First-principles data

At the PET-OMat-S (machine-learned potential) level, the (100) surface of Pd5In2Ge (Pbam) (14.0 Å film) shows a surface energy of 0.9 J m-2.
At the PBEsol level, the (010) face of Sc6SiSe3S2 (C2/m) (5.6 Å film) shows a surface energy of 1.1 J m-2.
According to PBEsol, the (100) surface of B19 MoRh (Pmma) (8.8 Å film) has a surface energy of 2.6 J m-2.
According to r2SCAN+SOC, the (311) face of fcc Pt (3.5 Å film) (remark: doubtful: it includes the strain energy of another functional's geometry) has a surface energy of 2.0 J m-2. In the lab, Pt (Fm-3m) shows a mean surface energy of 2.28 J/m² (solid at melting point).
According to MACE-MPA-0 (machine-learned potential), the (311) face of cuprite (Cu2O) (3.8 Å film) has a surface energy of 0.8 J m-2.
At the BEEF-vdW level, the (110) surface of Pd7SnP2 (Fmmm) (4.0 Å film) (remark: doubtful: it includes the strain energy of another functional's geometry) shows a surface energy of 1.0 J m-2.
According to PBEsol, the (100) face of Ta2SnSe4 (Imm2) (6.8 Å film) has a surface energy of 1.0 J m-2.
According to PBEsol+D3(BJ), the (100) face of AgIBr2 (C2/m) (11.0 Å film) (remark: doubtful: it includes the strain energy of another functional's geometry) has a surface energy of 0.3 J m-2.
According to MACE-MPA-0 (machine-learned potential), the (010) face of NbPtGe (P21/m) (3.9 Å film) has a surface energy of 1.5 J m-2.
At the HISS level, the (11-20) face of AcScTeO6 (P312) (5.4 Å film) (remark: doubtful: it includes the strain energy of another functional's geometry) shows a surface energy of 1.2 J m-2.
According to PET-OMat-S (machine-learned potential), the (100) surface of GaB4As5 (Imm2) (5.2 Å film) has a surface energy of 1.0 J m-2.
According to r2SCAN, the (100) surface of Sr2InSn (P21/m) (18.7 Å film) has a surface energy of 0.7 J m-2.
According to PBEsol, the (10-10) surface of Ti2Co3Ga (P-3m1) (10.6 Å film) has a surface energy of 2.5 J m-2.
At the optB88-vdW level, the (11-20) face of MgZn2O3 (P-3m1) (4.5 Å film) (remark: doubtful: it includes the strain energy of another functional's geometry) shows a surface energy of 2.2 J m-2.
At the HISS level, the (100) face of SrRhGe3 (I4mm) (4.4 Å film) (remark: doubtful: it includes the strain energy of another functional's geometry) shows a surface energy of 1.0 J m-2.
According to MS-B86bl, the (100) face of InGa2P3 (C2/m) (6.0 Å film) (remark: doubtful: it includes the strain energy of another functional's geometry) has a surface energy of 0.6 J m-2.